Relaxed structures from a DFT study of an ordered monolayer of the amine C18H39N (R-NH2 → RNH2*, R = octadecyl) on bare β-Ga2O3(010)

They can include metastable forms, forms that only their symmetry keeps from distorting, and reference structures, such as a clean host or a free molecule. Many lattices were held, and may come from another functional. Learned potentials proposed many of the starting structures, and made any amorphous part.

A slab (54 C, 24 Ga, 117 H, 3 N and 36 O atoms), relaxed in rev-vdW-DF2 with the first 20 atoms held:
234
Lattice="2.8843 11.8541 0 -5.7975 0 0 0 0 54" pbc="T T F"
O -4.342 0.069 1.014
O -4.298 3.641 1.036
O -1.664 3.983 1
O -1.263 7.878 1.001
O 1.372 8.219 1.036
O 1.416 11.791 1.014
Ga -4.383 1.8 1.404
Ga -0.049 4.481 1.366
Ga -2.877 7.38 1.366
Ga 1.456 10.06 1.404
Ga -1.458 0.983 2.488
Ga -2.792 4.064 2.471
Ga -0.135 7.796 2.471
Ga -1.469 10.877 2.488
O 0.099 5.854 2.574
O -3.025 6.006 2.574
O 0.068 2.008 2.723
O -2.979 2.07 2.684
O 0.053 9.79 2.684
O -2.995 9.852 2.723
O -4.321 0.001 4.121
O -1.518 0.013 4.114
O -1.612 4.077 4.114
O -1.268 7.76 4.109
Ga -4.453 1.917 4.214
O -4.2 3.893 4.159
Ga 0.025 4.919 4.214
Ga -2.886 6.894 4.244
O 1.367 7.968 4.202
Ga 1.548 9.949 4.313
O 0.095 9.8 5.644
Ga -1.466 0.951 5.676
O 0.103 1.968 5.682
O -3.03 2.064 5.714
Ga -2.722 4.018 5.697
Ga -0.081 7.854 5.651
Ga -1.421 10.838 5.675
O -2.908 5.915 5.818
O 0.072 5.903 5.763
O -3.112 10.136 5.881
O -4.152 0.039 7.222
Ga -4.494 1.902 7.154
O -1.44 3.739 7.235
O -1.319 7.927 7.16
O -4.153 3.875 7.302
O 1.436 8.075 7.272
O -1.46 0.351 7.435
Ga 0.004 4.939 7.353
Ga -2.885 6.941 7.404
Ga 1.804 10.098 7.632
Ga -1.302 2.042 8.308
Ga -0.058 7.865 8.571
O 0.43 2.045 8.825
O 0.268 6.017 8.783
O 0.286 9.79 8.791
Ga -1.19 10.889 8.795
O -2.649 5.945 8.933
Ga -3.23 4.228 8.995
O -2.743 9.992 9.005
O -2.505 2.602 9.541
H -3.302 1.157 10.022
H 0.594 3.352 10.029
H -1.827 7.007 9.989
H -4.863 0.858 10.077
H 0.602 5.035 10.197
N -3.961 0.373 10.276
N -1.207 7.813 10.275
H -1.804 8.66 10.267
N -4.675 4.158 10.435
H 1.549 8.024 11.191
H 0.537 9.424 11.494
H -0.278 6.469 11.575
C -0.539 7.541 11.56
C -3.792 0.036 11.711
H -2.239 1.513 11.791
C 0.711 8.385 11.82
H 1.253 11.709 11.819
C -4.369 3.94 11.857
H -2.295 4.526 11.864
H -1.049 10.807 11.874
H -4.098 2.88 11.992
H -3.426 5.872 12.084
C -2.431 0.51 12.219
H -4.588 0.543 12.286
C -3.235 4.82 12.371
H -1.255 7.693 12.386
H 0.517 4.115 12.465
H -2.596 8.808 13.208
C 1.081 8.354 13.305
H 2.166 10.228 13.302
H 1.246 7.308 13.634
C -2.355 0.611 13.742
H -1.025 2.31 13.698
C -3.506 9.203 13.696
H -0.199 0.761 13.886
C -3.076 4.716 13.89
H 0.206 8.707 13.887
H -0.962 5.168 14
H -3.239 1.173 14.105
H -2.012 6.585 14.067
C -1.091 1.33 14.212
H -2.944 3.655 14.18
H 0.464 11.465 14.211
H -4.015 5.046 14.377
C -1.912 5.544 14.43
C -3.297 9.258 15.211
H -1.164 9.639 15.238
H -2.156 11.099 15.212
H -3.201 8.229 15.61
C -1.03 1.548 15.722
H 0.215 3.317 15.654
H 1.587 9.674 15.682
C -2.09 10.086 15.652
H -4.681 1.809 15.829
H -1.944 2.084 16.049
C -1.805 5.572 15.954
H 0.319 5.975 16.043
H -0.688 7.423 15.985
H -1.053 0.57 16.241
C 0.201 2.335 16.167
H -1.719 4.542 16.349
H -2.743 5.981 16.377
C -0.621 6.412 16.435
H -3.709 0.195 17.147
C -1.959 10.206 17.171
H 0.171 10.594 17.23
H -4.322 4.342 17.621
H -1.887 9.195 17.619
H -2.888 10.649 17.581
C -0.763 11.048 17.616
C 0.268 2.547 17.678
H -3.39 2.851 17.777
H 0.61 8.392 17.915
H -0.655 3.059 18.017
C -0.521 6.548 17.953
H 1.606 6.938 18.021
C -4.313 3.356 18.124
H 0.27 1.565 18.189
H -1.457 6.997 18.341
H -0.454 5.544 18.415
C 0.67 7.396 18.397
H -2.419 1.205 19.095
C -0.657 11.207 19.133
H 1.47 11.611 19.197
H -1.593 11.657 19.519
C -2.353 0.209 19.575
C -4.241 3.557 19.637
H -3.05 5.362 19.579
H -0.587 10.209 19.607
H -2.105 3.879 19.732
C 0.766 7.571 19.912
H 1.907 9.411 19.859
H 0.629 4.055 19.984
H -2.902 7.952 19.979
H -4.226 2.571 20.14
C -3.032 4.376 20.082
H -0.169 8.034 20.286
C 1.96 8.419 20.349
H 0.822 6.578 20.396
C -2.255 0.381 21.091
H -1.128 2.23 21.053
H -0.128 0.778 21.156
H -3.192 0.837 21.468
C -1.066 1.234 21.533
H -1.761 6.382 21.532
C -2.958 4.578 21.594
H 0.693 11.239 21.571
H -0.82 4.895 21.691
H -2.585 10.432 21.815
H -3.884 5.078 21.942
C 2.054 8.602 21.862
H -1.611 8.962 21.936
C -1.746 5.397 22.038
H -2.942 3.593 22.098
H 1.122 9.076 22.231
C -2.543 9.438 22.303
H -3.701 7.61 22.352
C -0.97 1.404 23.049
H 0.173 3.244 23.016
H -4.637 1.783 23.126
H -1.905 1.865 23.425
H -0.913 0.407 23.528
C 0.224 2.247 23.496
C -1.674 5.601 23.55
H -0.452 7.389 23.499
H 0.467 5.889 23.657
C -2.455 9.616 23.818
H -1.274 11.434 23.784
H -2.596 6.112 23.893
H -0.319 9.952 23.911
C -0.454 6.402 24.001
H -1.674 4.615 24.054
H 2.414 10.098 24.183
H -2.423 8.622 24.303
C -1.248 10.439 24.269
C 0.31 2.416 25.013
H -4.318 4.241 24.988
H -3.354 2.767 25.114
H -0.623 2.889 25.38
H -5.447 1.419 25.492
C -4.288 3.245 25.472
C -0.39 6.596 25.515
H 0.869 8.359 25.496
H -4.043 6.839 25.645
H -2.844 0.55 25.78
C -1.175 10.61 25.786
H -1.304 7.124 25.852
H 0.965 10.905 25.911
H -0.415 5.607 26.011
C 0.842 7.367 25.986
H -2.099 11.108 26.14
H -1.169 9.613 26.267
C 0.04 11.406 26.26
C -4.212 3.421 26.99
H -2.99 5.229 26.979
H -2.057 3.727 27.133
H 0.662 3.916 27.345
C -2.992 4.226 27.436
H -4.201 2.425 27.471
C 0.898 7.548 27.504
H 2.244 9.267 27.494
H -2.734 7.704 27.713
H -1.507 1.49 27.786
H 0 8.102 27.835
C 0.102 11.573 27.779
H 0.838 6.557 27.991
C -3.641 8.277 27.972
H 2.262 11.813 27.962
H -3.698 0.234 28.125
C -1.547 0.489 28.245
H 0.084 10.575 28.255
H -2.964 4.353 28.53
H -3.638 8.429 29.062
H -1.536 0.618 29.338

A slab (54 C, 24 Ga, 117 H, 3 N and 36 O atoms), relaxed in rev-vdW-DF2 with the first 20 atoms held:
234
Lattice="2.8843 11.8541 0 -5.7975 0 0 0 0 54" pbc="T T F"
O -4.342 0.069 1.014
O -4.298 3.641 1.036
O -1.664 3.983 1
O -1.263 7.878 1.001
O 1.372 8.219 1.036
O 1.416 11.791 1.014
Ga -4.383 1.8 1.404
Ga -0.049 4.481 1.366
Ga -2.877 7.38 1.366
Ga 1.456 10.06 1.404
Ga -1.458 0.983 2.488
Ga -2.792 4.064 2.471
Ga -0.135 7.796 2.471
Ga -1.469 10.877 2.488
O 0.099 5.854 2.574
O -3.025 6.006 2.574
O 0.068 2.008 2.723
O -2.979 2.07 2.684
O 0.053 9.79 2.684
O -2.995 9.852 2.723
O -1.489 0.004 4.119
O -1.653 4.1 4.108
O -1.315 7.78 4.119
O -1.41 11.847 4.114
O -4.288 3.897 4.201
Ga -0.036 4.967 4.244
Ga -2.953 6.939 4.216
O 1.273 7.964 4.159
Ga 1.526 9.941 4.214
Ga -4.474 1.914 4.312
O -3.022 2.065 5.636
Ga -1.503 1.034 5.664
Ga -2.832 4.004 5.654
Ga -0.204 7.841 5.703
O 0.099 9.788 5.709
O -3.031 9.882 5.681
Ga -1.463 10.896 5.668
O -0.014 5.945 5.821
O -2.994 5.952 5.767
O 0.186 1.734 5.879
O -1.59 3.919 7.159
Ga 1.555 9.96 7.15
O 1.216 11.82 7.191
O -4.361 3.768 7.294
O 1.233 7.989 7.304
O -1.494 8.131 7.271
Ga -0.03 4.917 7.404
Ga -2.928 6.907 7.362
O -1.469 11.518 7.42
Ga -4.701 1.739 7.62
Ga -1.683 9.863 8.341
Ga -2.848 3.96 8.581
O -3.159 2.036 8.747
Ga -1.694 0.894 8.796
O -3.167 5.807 8.781
O 2.379 9.933 8.846
O -0.276 5.926 8.921
O -0.127 1.765 9.043
Ga 0.249 7.66 8.971
O -0.447 9.296 9.537
H -3.556 8.557 9.913
H -0.942 3.187 10.019
H -1.096 4.849 9.971
H 0.378 10.658 10.047
H -3.518 6.853 10.051
N -1.609 3.965 10.225
N 1.759 7.724 10.329
N 0.746 11.594 10.392
H -3.9 0.831 10.697
H 1.64 11.38 10.849
C -3.116 0.365 11.32
H -4.032 3.102 11.464
H -4.015 4.874 11.475
C -2.041 3.974 11.641
C 1.557 7.906 11.774
H -0.584 8.11 11.77
H -1.388 10.453 11.778
H -2.605 1.186 11.852
C -3.546 3.98 11.929
H -0.016 6.441 11.982
H 1.71 8.975 12.015
H -1.596 3.098 12.145
H -1.601 4.859 12.133
H -3.461 7.347 12.325
C 0.181 7.49 12.274
C -0.873 11.265 12.325
H -5.427 0.759 12.534
H -0.102 10.783 12.958
C -4.745 0.189 13.198
C -3.74 3.976 13.454
H 0.052 4.782 13.541
H 0.119 3.017 13.592
H 2.502 10.467 13.591
H -4.189 0.953 13.777
C 0.087 7.654 13.788
H -1.974 8.283 13.843
H -3.185 3.116 13.88
H -3.246 4.875 13.874
C 0.618 3.932 13.963
H -1.752 6.544 14.064
H 0.487 8.65 14.067
C -2.696 11.203 14.162
H -1.32 0.858 14.343
H 0.748 6.92 14.289
C -1.329 7.532 14.336
H -2.031 10.61 14.82
C -0.71 0.218 15.014
H 0.592 10.629 15.336
C 0.523 3.983 15.491
H -0.095 0.915 15.617
H -1.473 4.814 15.565
H -1.427 3.056 15.707
C -1.399 7.721 15.847
H -4.716 3.129 15.925
H 1.042 4.892 15.855
H -3.44 8.431 15.886
C 1.239 11.295 15.94
C -0.911 3.981 16.028
H -3.065 1.062 16.143
H -3.278 6.693 16.143
H -0.94 8.694 16.112
H -0.778 6.954 16.348
C -2.821 7.67 16.397
H 1.834 10.63 16.596
C -2.519 0.355 16.8
H -1.319 10.871 17.03
H -1.866 0.981 17.442
C -0.993 4.109 17.551
H -2.997 4.928 17.596
C -0.64 11.462 17.676
H -2.932 3.18 17.818
H -4.869 1.283 17.943
H -0.476 5.038 17.866
C -2.887 7.886 17.906
H -0.427 3.282 18.024
H 0.887 8.649 17.959
C -2.424 4.123 18.095
H 1.005 6.904 18.194
H -2.41 8.853 18.158
H -0.104 10.725 18.306
H -2.28 7.113 18.416
C 1.489 7.866 18.459
C -4.352 0.529 18.571
H 2.614 11.076 18.756
H -3.672 1.1 19.234
C -2.499 11.64 19.42
C -2.503 4.317 19.611
H -4.533 5.076 19.64
H -0.934 1.455 19.707
H -4.412 3.337 19.905
H -2.017 5.275 19.883
C 1.43 8.062 19.972
H -1.983 10.879 20.04
H -1.91 3.53 20.116
H -0.563 8.906 20.055
C -3.933 4.303 20.157
H -0.515 7.15 20.23
H 1.941 9.006 20.24
C -0.408 0.701 20.326
H -3.791 7.258 20.468
C 0.007 8.081 20.528
H 0.791 11.209 20.529
H 0.274 1.274 20.986
C 1.459 11.803 21.185
H -2.83 1.577 21.435
C -4.014 4.527 21.668
H -0.258 5.256 21.704
H 1.993 11.068 21.819
H -3.552 5.501 21.922
H -0.11 3.516 21.955
C -0.046 8.228 22.047
C -2.273 0.861 22.072
H -3.402 3.764 22.188
C 0.355 4.488 22.215
H -2.041 9.071 22.156
H -1.989 7.312 22.3
H 0.477 9.156 22.345
H -1.026 11.322 22.325
H 0.524 7.401 22.512
C -1.466 8.239 22.61
H -1.606 1.477 22.707
C -3.256 0.099 22.96
H -4.693 1.699 23.186
H 0.192 11.25 23.604
C 0.276 4.692 23.728
C -4.124 1.004 23.834
H -1.769 5.411 23.817
H -1.61 3.663 23.981
H 0.728 5.669 23.994
C -1.508 8.358 24.133
H -2.854 11.439 24.1
H 0.9 3.93 24.232
C -1.147 4.623 24.283
H -3.526 9.136 24.284
H -3.417 7.374 24.389
H -1.013 9.298 24.442
H -3.473 1.642 24.464
H -0.905 7.543 24.577
C -5.1 0.239 24.729
C -2.921 8.311 24.712
H -0.745 1.834 24.904
H -1.65 11.414 25.395
C -0.193 1.149 25.574
C -1.204 4.753 25.805
H 1.046 11.592 25.846
H -3.284 5.344 25.956
H -3.016 3.601 26.072
H -0.799 5.74 26.105
H -5.351 1.794 26.206
C -2.949 8.397 26.238
H -0.529 4.003 26.259
C -2.606 4.582 26.388
H 0.812 9.114 26.398
C -1.185 0.388 26.453
H 0.971 7.359 26.525
H -2.471 9.342 26.56
H -2.324 7.587 26.66
C 1.443 8.314 26.831
H -1.833 1.076 27.021
H 2.22 11.598 27.18
C -2.643 4.674 27.914
H 1.064 5.277 28.088
H -4.471 3.526 28.232
H -2.223 5.649 28.228
H -1.971 3.906 28.34
C 1.42 8.425 28.356
C -4.049 4.512 28.491
H -0.625 9.164 28.535
H -0.479 7.399 28.683
H 1.9 9.374 28.657
H -3.756 7.62 28.79
C 0.008 8.356 28.937
H -4.053 4.6 29.588
H 0.014 8.447 30.034

A slab (54 C, 24 Ga, 117 H, 3 N and 36 O atoms), relaxed in rev-vdW-DF2 with the first 20 atoms held:
234
Lattice="2.8843 11.8541 0 -5.7975 0 0 0 0 54" pbc="T T F"
O -4.342 0.069 1.014
O -4.298 3.641 1.036
O -1.664 3.983 1
O -1.263 7.878 1.001
O 1.372 8.219 1.036
O 1.416 11.791 1.014
Ga -4.383 1.8 1.404
Ga -0.049 4.481 1.366
Ga -2.877 7.38 1.366
Ga 1.456 10.06 1.404
Ga -1.458 0.983 2.488
Ga -2.792 4.064 2.471
Ga -0.135 7.796 2.471
Ga -1.469 10.877 2.488
O 0.099 5.854 2.574
O -3.025 6.006 2.574
O 0.068 2.008 2.723
O -2.979 2.07 2.684
O 0.053 9.79 2.684
O -2.995 9.852 2.723
O -4.224 3.893 4.148
O -1.624 4.066 4.113
O -1.284 7.785 4.113
O -1.441 11.85 4.136
O 1.378 11.847 4.088
Ga 0.002 4.927 4.222
Ga -2.909 6.926 4.227
O 1.32 7.962 4.172
Ga -4.474 1.912 4.264
Ga 1.555 9.931 4.296
Ga -1.455 1.007 5.588
Ga -2.804 4.038 5.647
O -3.027 2.067 5.711
Ga -0.119 7.842 5.668
O 0.113 9.824 5.711
Ga -1.456 10.843 5.696
O 0.116 1.982 5.765
O -2.92 5.943 5.786
O 0.039 5.897 5.777
O -3.081 9.978 5.821
O -4.223 3.911 7.221
O -1.32 7.914 7.214
O 1.333 8.001 7.213
O -4.292 0.013 7.264
O -1.522 0.165 7.257
Ga -4.437 1.928 7.344
O -1.546 3.816 7.278
Ga -0.005 4.929 7.378
Ga -2.893 6.987 7.366
Ga 1.552 10.036 7.458
Ga -1.426 1.73 8.248
Ga 0.021 7.77 8.625
Ga -2.864 4.184 8.683
Ga -1.486 10.714 8.739
O 0.051 9.724 8.777
O 0.188 2.097 8.874
O -3.042 2.244 8.873
O -0.206 5.91 8.895
O -3.133 5.99 8.878
O -3.063 9.873 8.909
H -4.71 1.068 9.797
H -1.009 4.902 10.083
H -4.033 6.934 10.096
N -4.34 0.191 10.268
N 1.132 7.71 10.409
H 1.668 8.59 10.424
N -1.817 4.372 10.52
H -3.392 0.391 10.604
H -1.093 2.43 10.825
H 2.44 11.517 10.91
H -2.364 5.092 11.005
C -1.434 3.28 11.434
H -0.692 7.192 11.353
H -1.871 9.611 11.395
C -2.368 11.698 11.367
C 0.357 7.408 11.635
H -3.477 2.651 11.738
H 0.964 5.344 11.765
H -0.565 3.583 12.048
H -5.343 0.698 12.065
C -1.926 10.454 12.108
H 0.329 8.31 12.271
C -2.582 2.871 12.352
C 0.877 6.214 12.445
H -0.905 10.601 12.513
H -2.102 0.768 12.578
H -3.902 6.431 12.823
H 1.896 9.965 12.815
H -2.849 3.726 13.005
C -2.218 1.662 13.222
H -1.07 5.669 13.212
C -2.889 10.125 13.238
H -2.397 8.028 13.371
C -0.057 5.87 13.616
H -1.22 1.83 13.675
H 0.532 3.79 13.831
H -4.224 1.198 13.911
H -2.979 10.997 13.915
C -2.476 8.904 14.043
C -3.216 1.357 14.342
H -0.171 6.758 14.267
C 0.378 4.676 14.476
H -1.46 9.063 14.457
H 0.148 11.105 14.522
H 1.339 8.439 14.758
H -4.435 4.889 14.935
H -3.305 2.242 15
H -1.625 4.154 15.119
C -2.823 0.137 15.181
C -3.444 8.602 15.176
H -2.941 6.508 15.346
H -1.81 0.298 15.602
C -0.631 4.328 15.579
H -0.156 2.22 15.757
H 2.268 9.489 15.833
H -1.928 11.528 15.903
C -3.038 7.393 16.006
H -0.759 5.202 16.247
C -0.913 11.681 16.32
C -0.248 3.103 16.418
H -2.03 7.562 16.433
H -0.443 9.571 16.485
H 0.764 6.939 16.698
H 0.758 3.258 16.855
H -3.876 0.709 16.985
H -2.252 2.648 17.111
C -4.023 7.091 17.128
C -0.519 10.455 17.148
H -3.552 4.989 17.293
C -1.242 2.794 17.544
H 0.496 10.606 17.565
H -0.803 0.677 17.718
H 1.689 7.976 17.788
H -2.51 10.006 17.872
C -3.636 5.873 17.955
H -1.326 3.674 18.21
C -1.494 10.151 18.288
C -0.871 1.563 18.379
H -2.624 6.026 18.382
H -1.042 8.038 18.458
H 0.162 5.442 18.649
H 0.145 1.701 18.801
H -1.566 11.034 18.953
H -2.871 1.14 19.099
C 1.175 5.58 19.078
C -1.111 8.924 19.119
H -4.186 3.469 19.238
C -1.853 1.272 19.518
H -0.095 9.067 19.537
H 1.101 6.463 19.743
H 1.451 11.006 19.688
H -3.108 8.497 19.839
C -4.251 4.353 19.902
H -1.915 2.155 20.183
C -1.487 0.039 20.349
H -3.235 4.489 20.323
C -2.09 8.632 20.257
H -1.66 6.515 20.428
H -0.455 3.947 20.611
H -0.467 0.167 20.763
H -2.155 9.517 20.92
C 0.563 4.073 21.033
C -1.721 7.402 21.088
H -0.6 11.487 21.084
H -4.826 1.955 21.197
H -0.704 7.535 21.508
C 0.421 11.612 21.495
H 0.505 4.957 21.696
H 0.837 9.491 21.664
H -3.722 6.994 21.808
C -4.873 2.842 21.858
H -2.514 0.642 22.16
C -2.704 7.12 22.226
H -3.852 2.965 22.271
C 0.785 10.377 22.325
H -2.295 4.999 22.393
H -1.077 2.466 22.584
H 1.805 10.502 22.74
H -2.759 8.004 22.89
C -0.055 2.578 22.999
C -2.344 5.885 23.055
H -1.215 9.977 23.056
H -5.467 0.456 23.174
H -1.323 6.008 23.467
C -0.193 10.1 23.47
H 0.209 7.977 23.642
H -0.096 3.467 23.658
C 0.292 1.347 23.831
H -4.344 5.494 23.788
H -0.243 10.985 24.132
H -4.484 1.461 24.244
C -3.321 5.612 24.199
C 0.162 8.865 24.302
H -2.933 3.489 24.363
H -1.711 0.971 24.552
H 1.182 8.984 24.718
H -3.366 6.498 24.861
C -0.693 1.098 24.972
C -2.964 4.376 25.025
H -1.844 8.495 25.026
H 2.617 10.84 25.181
H -1.936 4.488 25.424
C -0.823 8.601 25.443
H -0.744 1.998 25.613
H -0.466 6.471 25.617
H 0.839 4.008 25.785
C 2.538 11.736 25.828
H -0.861 9.485 26.107
C -3.928 4.11 26.182
H -5.139 0.021 26.275
H -3.552 1.987 26.315
C -0.488 7.362 26.274
H 0.523 11.328 26.49
H 0.537 7.459 26.683
H -3.951 4.99 26.854
C 1.524 11.466 26.941
C -3.573 2.862 26.99
H -2.491 7.032 27.013
H 1.97 9.342 27.161
H -2.544 2.965 27.383
C -1.467 7.122 27.423
H -1.439 0.505 27.588
H -1.113 4.977 27.615
H 0.226 2.482 27.784
C 1.883 10.246 27.787
C -4.536 2.596 28.147
H -1.481 8.013 28.078
C -1.131 5.88 28.247
H -2.945 10.389 28.293
H 1.125 10.048 28.562
H -4.27 1.676 28.692
H -0.137 5.973 28.715
H -4.529 3.429 28.869
H -1.865 5.712 29.051

A slab (36 C, 24 Ga, 78 H, 2 N and 36 O atoms), relaxed in rev-vdW-DF2 with the first 20 atoms held:
176
Lattice="2.8843 11.8541 0 -5.7975 0 0 0 0 54" pbc="T T F"
O -4.342 0.069 1.014
O -4.298 3.641 1.036
O -1.664 3.983 1
O -1.263 7.878 1
O 1.372 8.219 1.036
O 1.416 11.791 1.014
Ga -4.383 1.8 1.404
Ga -0.049 4.481 1.366
Ga -2.877 7.38 1.366
Ga 1.456 10.06 1.404
Ga -1.458 0.983 2.488
Ga -2.792 4.064 2.471
Ga -0.135 7.796 2.471
Ga -1.469 10.877 2.488
O 0.099 5.854 2.574
O -3.025 6.006 2.574
O 0.068 2.008 2.723
O -2.979 2.07 2.684
O 0.053 9.79 2.684
O -2.995 9.852 2.723
O -1.517 0.025 4.128
O -4.201 3.892 4.145
O -1.597 4.072 4.104
O -1.258 7.757 4.112
O -1.445 11.844 4.129
Ga -4.46 1.903 4.215
Ga 0.03 4.937 4.225
Ga -2.886 6.917 4.231
O 1.362 7.973 4.2
Ga 1.532 9.958 4.315
Ga -2.753 4.023 5.629
O 0.082 9.799 5.643
Ga -1.457 0.962 5.701
O 0.108 1.98 5.693
O -3.016 2.066 5.704
Ga -0.085 7.852 5.674
Ga -1.445 10.817 5.682
O -2.906 5.922 5.793
O 0.075 5.898 5.786
O -3.14 10.13 5.891
O -4.138 0.023 7.213
Ga -4.462 1.888 7.15
O -4.12 3.876 7.226
O -1.364 7.944 7.153
O -1.425 3.77 7.301
O 1.371 8.077 7.272
Ga 0.081 4.96 7.41
Ga -2.932 6.978 7.36
O -1.457 0.347 7.464
Ga 1.72 10.097 7.633
Ga -1.169 1.932 8.469
Ga -2.833 4.196 8.646
Ga -0.147 7.854 8.616
O -5.223 2.012 8.85
O 0.193 9.781 8.789
Ga -1.273 10.938 8.826
O -2.823 5.963 8.899
O 0.161 6.012 8.853
O -2.844 10.081 9.028
O -2.49 2.623 9.536
H -1.997 7.016 9.92
H -3.284 1.16 10.041
N -1.362 7.78 10.266
N -3.584 0.218 10.409
H -1.935 8.633 10.357
H 0.143 11.594 10.76
H -5.32 1.128 11.114
H -0.138 6.435 11.259
H -3.336 6.128 11.449
H -2.748 10.515 11.351
C -4.527 0.489 11.533
C -0.724 7.332 11.519
H -0.011 8.109 11.852
H -2.186 4.964 12.122
C -2.225 11.08 12.147
H -3.994 1.088 12.297
C -2.73 5.903 12.346
H -1.408 10.434 12.532
H 0.481 4.708 12.589
C -1.728 7.029 12.626
H -1.044 0.272 12.92
H -2.29 7.953 12.862
H 1.38 9.644 12.92
H -4.124 3.611 13.291
C 2.589 11.39 13.28
C -4.656 4.567 13.466
H -1.161 6.775 13.54
C -3.645 5.709 13.557
H 1.604 6.656 13.741
C 1.87 10.139 13.783
H -1.445 3.529 13.882
H -5.564 0.028 14.12
H -3.18 9.415 14.158
H -0.412 8.721 14.309
H -3.019 5.551 14.458
H 0.112 11.158 14.546
H -0.294 2.399 14.607
C -0.768 3.39 14.748
C 0.306 4.475 14.745
H -0.176 5.456 14.931
C 0.831 10.381 14.877
H -3.336 2.404 15.23
C 0.073 9.1 15.227
H 0.798 8.318 15.529
H 0.984 4.313 15.606
H -2.255 7.642 15.623
H 1.327 10.786 15.781
H -2.175 1.308 15.989
C -1.585 3.387 16.042
H -1.694 10.056 16.039
C -2.656 2.299 16.099
H -2.061 4.378 16.175
C -0.986 9.251 16.318
H -5.215 1.318 16.584
C -1.765 7.956 16.565
H -1.055 7.145 16.822
H -0.9 3.266 16.905
H -4.113 6.494 16.931
H -4.042 0.236 17.346
H -0.505 9.58 17.261
C -3.474 2.321 17.391
H -3.52 8.895 17.413
C -4.534 1.222 17.454
H -3.959 3.31 17.504
C -2.821 8.072 17.662
H -1.285 0.214 17.927
C -3.617 6.784 17.878
H -2.92 5.957 18.12
H -2.79 2.218 18.257
H -0.18 5.338 18.263
H -2.334 8.366 18.613
C -5.357 1.236 18.743
H 0.44 7.735 18.741
H -3.019 10.999 18.694
C -0.609 0.125 18.801
H -0.055 2.22 18.855
C 1.131 6.904 18.983
C 0.323 5.625 19.208
H -0.244 10.91 19.256
H 1.013 4.792 19.45
H -4.675 1.139 19.611
H -2.073 4.218 19.626
H 1.63 7.193 19.931
H 0.954 9.875 20.044
C -1.443 0.128 20.083
H -1.405 6.595 20.076
C 0.423 10.842 20.138
H -1.97 1.098 20.177
C -0.719 5.76 20.318
H -2.114 9.786 20.544
C -1.538 4.492 20.558
H -0.855 3.648 20.775
H -0.769 0.061 20.959
H -3.93 3.127 20.991
H -0.211 6.05 21.26
H -0.926 8.723 21.307
C -1.453 9.688 21.427
C -0.428 10.825 21.409
H -3.21 5.498 21.491
H -0.953 11.794 21.516
C -2.547 4.635 21.698
C -3.399 3.387 21.929
H -2.739 2.527 22.154
H 0.232 10.736 22.294
H -0.02 2.023 22.358
H -2.007 4.886 22.632
H -3.03 8.826 22.675
C -2.3 9.651 22.698
H 0.72 4.408 22.83
H -2.861 10.592 22.831
C -4.421 3.547 23.056
C 0.528 2.295 23.276
H -4.64 1.433 23.554
H -1.668 9.514 23.591
H -3.891 3.806 23.991
H -0.215 2.441 24.077
